Calculated properties

| Formula | Space group | System | Functional | Remark | Result | experiment |
|---|---|---|---|---|---|---|
| Pt5NiCu4 | P4/mmm | - | PBEsol | without LO-TO splitting | highest optical phonon frequency at Γ 251 cm-1 | - |
| Ru2InPb3 | Fmmm | - | r²SCAN | - | mean atomic volume 23 Å³ per atom | - |
| Cu3Au-type Pt3In | - | iron atom occupying an indium lattice site (FeIn), 1 in 8 | r2SCAN+rVV10 | doubtful | net μ_spin per cell 5.371 μ_B | - |
| (010)-oriented Ca2PdCuAl4 surface | Amm2 | 6.2 Å film | vdW-DF2 | - | electron work function 3.9 eV | - |
| BaMg6Ag2Au2 | Amm2 | - | PBEsol | - | electronic density of states near the Fermi level (within about 0.4 eV) 0.510 states/eV per atom; formation energy referenced to the P-6m2 phases of BaMg6Ag4 and BaMg6Au4 -11.55 meV per atom | - |
| Al6PAs3Sb2 | Pm | neutral Sb vacancy (site 1 of 2), 24-atom cell, from the pure elements | HSE06 | doubtful: it includes the strain energy of another functional's geometry | E_form 3.7 eV | - |
| Co5Pt2 | C2/m | - | PBEsol | - | enthalpy of formation 0.0 eV atom⁻¹ | - |
| (101)-oriented La4PdNi surface | P4/mcc | 7.1 Å film | PBEsol | - | electron work function 2.9 eV | - |
| (100)-oriented ThCuAsO surface | P4/nmm | 7.9 Å film | HSE06 | - | calculated minimum direct energy gap 0.633 eV | - |
| (010)-oriented Ti2Nb2CN3 surface | C2/m | 4.6 Å film | r²SCAN | - | electronic density of states near the Fermi level (within about 0.2 eV) 0.538 states/eV per atom | - |
| (100)-oriented Rh4Zn3Sb surface | I4/mmm | 4.3 Å film | PET-OMAD-S (machine-learned potential) | - | specific surface energy 1.5 J/m2 | - |
| HfNi6Sb | P4/mmm | neutral nickel-site vacancy (VNi) (next to 8 Ni and 4 Sb), 32-atom cell | HLE17 | - | electronic density of states near the Fermi level (within about 0.4 eV) 0.540 states/eV per atom | - |
| Hf2InB2 | Cmmm | (110) surface, 9.1 Å film | r²SCAN | - | calculated bandgap energy 0.0 eV | - |
| Ti2InS | R3m | selenium atom occupying a sulfur lattice site (SeS), 1 in 7 | r²SCAN | - | lattice constant a 3.379 Å; unit cell dimension c 21.73 Å; average distance from the dopant site to its 6 nearest neighbors 2.463 Å; relative change in mean atomic volume 1.266 % | - |
| SrMn2Sb2 | P-3m1 | tellurium atom occupying an antimony lattice site (TeSb), 1 in 12 | r²SCAN | - | substitutional energy -0.1 eV | - |
| GdCu | Pm-3m | (110) surface, 9.7 Å film | PBEsol | - | net magnetization 3.6 μB/atom | - |
| Zr4NiGe | I422 | (100) surface, 6.5 Å film | HSE06 | doubtful: it includes the strain energy of another functional's geometry | specific surface energy 2.1 J/m2 | - |
| Ti2Ir2In | P4/mbm | neutral indium-on-iridium antisite defect (InIr), 40-atom cell, from the pure elements | optB88-vdW | doubtful: it includes the strain energy of another functional's geometry | E_form 1.8 eV | - |
| MnAl6 | Cmcm | - | PBEsol+DMFT | - | calculated bandgap energy 0.0 eV | band gap 0 eV (metallic, no gap) |
| (110)-oriented Mn2Fe3Pt2Ni3 surface | P4mm | 5.5 Å film | PBEsol | not the ground state | specific surface energy 2.3 J/m2 | - |
| (101)-oriented MgGa2Te4 surface | I-42m | 10.7 Å film | HSE06 | - | calculated minimum direct energy gap 2.010 eV | - |
| (100)-oriented CoNi3Al3 surface | Imm2 | 6.6 Å film | r2SCAN+rVV10 | - | net magnetization 0.3 μB/atom | - |
| TaCl3Br | C2/m | - | LDA | doubtful: it relaxed to a cell whose proportions differ from the given one's by over 8% | enthalpy of formation -1.7 eV atom⁻¹ | - |
| Sr2BiF2 | I4/mmm | (101) surface, 7.8 Å film | r²SCAN | - | ⟨dNN⟩ 2.588 Å; extent of the slab's atomic coordinates along the surface normal 6.203 Å; shortest interatomic distance 2.352 Å | - |